Computed values

DFT (r2SCAN) gives the (11-20) surface of 2H-SiC (P63mc) (9.2 Å film, hydrogen-capped) a calculated smallest direct gap of 3.245 eV. Measurements on bulk SiC (3C, F-43m) find a smallest direct gap of 6.0 eV (298 K). PET-MAD-S 1.6 (machine-learned potential) predicts that the (100) surface of LuOs2Si2 (I4/mmm) (8.2 Å film) has an E$_{surf}$ of 2.7 J/m2. PBEsol+D3(BJ) predicts that fluorite-type Al$_2$Cu(110) surface (8.1 Å film) has a work function φ of 4.5 eV. MACE-MPA-0+D3(BJ) (machine-learned potential) predicts that CdZnSiO$_4$ (I2$_1$2$_1$2$_1$, no. 24) has an arithmetic mean of the Voigt and Reuss shear moduli of 25.60 GPa, a VRH Young's modulus of 70.95 GPa, a ν$_H$ of 0.386, a polycrystalline longitudinal elastic wave velocity v$_l$ of 5.239 km s⁻¹, a polycrystalline shear wave velocity of 2.259 km s⁻¹ and an elastic-constant Debye temperature T$_D$ of 325.2 K.